First-principles data

1. fluorite protactinium(IV) oxide: HISS calculated band-gap energy 0.00 eV
2. La8P3NS3 [R-3m]: GAM density of states within about 0.4 eV of the Fermi energy 1.096 states/eV per atom